Calculated properties

crystal	space group	case	method	remark	result
AgInS2	R-3m	holes	r2SCAN+SOC	The undoped crystal's own electrons and holes change the coefficient by 10 μV/K or more up to 10¹⁹ per cm³ at 600 K and up to 10²⁰ at 900 K, and the second set's often at heavier doping and lower temperature too. Those values, of which some even have their sign reversed, hang on the gap, and on giving electrons and holes the same relaxation time. r2SCAN usually makes a gap too narrow. HSE06 gives these bands a gap of 0.90 eV	S at carrier concentration 1e+18 cm⁻³ and T = 300 K 677 μV/K; S at carrier concentration 1e+19 cm⁻³ and T = 300 K 483 μV/K; S at carrier concentration 1e+20 cm⁻³ and T = 300 K 286 μV/K; S at carrier concentration 1e+21 cm⁻³ and T = 300 K 96 μV/K
ottemannite Sn2S3	-	conduction-band electrons	r2SCAN+SOC	The undoped crystal's own electrons and holes change the coefficient by 10 μV/K or more up to 10¹⁹ per cm³ at 900 K, and the second set's often at heavier doping and lower temperature too. Those values hang on the gap, and on giving electrons and holes the same relaxation time. r2SCAN usually makes a gap too narrow. HSE06 gives these bands a gap of 1.24 eV	S at carrier concentration 1e+18 cm⁻³ and T = 300 K -613 μV/K; S at carrier concentration 1e+19 cm⁻³ and T = 300 K -415 μV/K; S at carrier concentration 1e+20 cm⁻³ and T = 300 K -221 μV/K; S at carrier concentration 1e+21 cm⁻³ and T = 300 K -55 μV/K
GaPO3S	P1	holes	HSE06+SOC	-	S at carrier concentration 1e+18 cm⁻³ and T = 300 K 711 μV/K; S at carrier concentration 1e+19 cm⁻³ and T = 300 K 513 μV/K; S at carrier concentration 1e+20 cm⁻³ and T = 300 K 317 μV/K; S at carrier concentration 1e+21 cm⁻³ and T = 300 K 137 μV/K
cubic ZrCoBi intermetallic	F-43m, no. 216	conduction-band electrons	r2SCAN+SOC	The undoped crystal's own electrons and holes change the coefficient by 10 μV/K or more up to 10¹⁹ per cm³ at 900 K, and the second set's often at heavier doping and lower temperature too. Those values hang on the gap, and on giving electrons and holes the same relaxation time. HSE06 gives these bands a gap of 1.24 eV	S at carrier concentration 1e+18 cm⁻³ and T = 300 K -677 μV/K; S at carrier concentration 1e+19 cm⁻³ and T = 300 K -479 μV/K; S at carrier concentration 1e+20 cm⁻³ and T = 300 K -282 μV/K; S at carrier concentration 1e+21 cm⁻³ and T = 300 K -104 μV/K
monoclinic yttrium tin telluride Y4SnTe4	C2/m, no. 12	conduction-band electrons	HSE06+SOC	-	S at carrier concentration 1e+18 cm⁻³ and T = 300 K -38 μV/K; S at carrier concentration 1e+19 cm⁻³ and T = 300 K -39 μV/K; S at carrier concentration 1e+20 cm⁻³ and T = 300 K -43 μV/K; S at carrier concentration 1e+21 cm⁻³ and T = 300 K -23 μV/K
hexagonal barium strontium niobium oxide Ba3SrNb2O9	P6_3/mmc, no. 194	conduction-band electrons	r2SCAN+SOC	-	S at carrier concentration 1e+18 cm⁻³ and T = 300 K -666 μV/K; S at carrier concentration 1e+19 cm⁻³ and T = 300 K -469 μV/K; S at carrier concentration 1e+20 cm⁻³ and T = 300 K -278 μV/K; S at carrier concentration 1e+21 cm⁻³ and T = 300 K -109 μV/K
tetragonal Al2SbAs	P-4m2, no. 115	conduction-band electrons	HSE06+SOC	-	S at carrier concentration 1e+18 cm⁻³ and T = 300 K -288 μV/K; S at carrier concentration 1e+19 cm⁻³ and T = 300 K -120 μV/K; S at carrier concentration 1e+20 cm⁻³ and T = 300 K -54 μV/K
Mg3Ti2O7	Cmc21	electrons	r2SCAN+SOC	-	S at carrier concentration 1e+18 cm⁻³ and T = 300 K -686 μV/K; S at carrier concentration 1e+19 cm⁻³ and T = 300 K -488 μV/K; S at carrier concentration 1e+20 cm⁻³ and T = 300 K -295 μV/K; S at carrier concentration 1e+21 cm⁻³ and T = 300 K -136 μV/K
monoclinic ZrCaGe2O7	C2, no. 5	positive charge carriers (holes)	HSE06+SOC	-	S at carrier concentration 1e+18 cm⁻³ and T = 300 K 677 μV/K; S at carrier concentration 1e+19 cm⁻³ and T = 300 K 479 μV/K; S at carrier concentration 1e+20 cm⁻³ and T = 300 K 287 μV/K; S at carrier concentration 1e+21 cm⁻³ and T = 300 K 130 μV/K
monoclinic barium aluminum arsenide BaAl2As2	P2_1/c, no. 14	conduction-band electrons	r2SCAN+SOC	-	S at carrier concentration 1e+18 cm⁻³ and T = 300 K -514 μV/K; S at carrier concentration 1e+19 cm⁻³ and T = 300 K -321 μV/K; S at carrier concentration 1e+20 cm⁻³ and T = 300 K -154 μV/K; S at carrier concentration 1e+21 cm⁻³ and T = 300 K -47 μV/K
AgAlS2	P3m1	electrons	HSE06+SOC	-	S at carrier concentration 1e+18 cm⁻³ and T = 300 K -449 μV/K; S at carrier concentration 1e+19 cm⁻³ and T = 300 K -285 μV/K; S at carrier concentration 1e+20 cm⁻³ and T = 300 K -160 μV/K; S at carrier concentration 1e+21 cm⁻³ and T = 300 K -45 μV/K
tetragonal lutetium magnesium germanide Lu2MgGe2	P4/mbm, no. 127	conduction-band electrons	HSE06+SOC	-	S at carrier concentration 1e+18 cm⁻³ and T = 300 K 3 μV/K; S at carrier concentration 1e+19 cm⁻³ and T = 300 K 3 μV/K; S at carrier concentration 1e+20 cm⁻³ and T = 300 K 4 μV/K; S at carrier concentration 1e+21 cm⁻³ and T = 300 K 3 μV/K
monoclinic barium silver telluride Ba3Ag2Te4	C2/m, no. 12	positive charge carriers (holes)	r2SCAN+SOC	-	S at carrier concentration 1e+18 cm⁻³ and T = 300 K 440 μV/K; S at carrier concentration 1e+19 cm⁻³ and T = 300 K 256 μV/K; S at carrier concentration 1e+20 cm⁻³ and T = 300 K 132 μV/K; S at carrier concentration 1e+21 cm⁻³ and T = 300 K 39 μV/K
SrThBr6	Pmma	holes	r2SCAN+SOC	-	S at carrier concentration 1e+18 cm⁻³ and T = 300 K 558 μV/K; S at carrier concentration 1e+19 cm⁻³ and T = 300 K 362 μV/K; S at carrier concentration 1e+20 cm⁻³ and T = 300 K 183 μV/K; S at carrier concentration 1e+21 cm⁻³ and T = 300 K 60 μV/K
Bi2Si2O7	C2/m	holes	HSE06+SOC	-	S at carrier concentration 1e+18 cm⁻³ and T = 300 K 559 μV/K; S at carrier concentration 1e+19 cm⁻³ and T = 300 K 362 μV/K; S at carrier concentration 1e+20 cm⁻³ and T = 300 K 176 μV/K; S at carrier concentration 1e+21 cm⁻³ and T = 300 K 47 μV/K
In2Te3	Cc	electrons	HSE06+SOC	-	S at carrier concentration 1e+18 cm⁻³ and T = 300 K -239 μV/K; S at carrier concentration 1e+19 cm⁻³ and T = 300 K -86 μV/K; S at carrier concentration 1e+20 cm⁻³ and T = 300 K -68 μV/K; S at carrier concentration 1e+21 cm⁻³ and T = 300 K -53 μV/K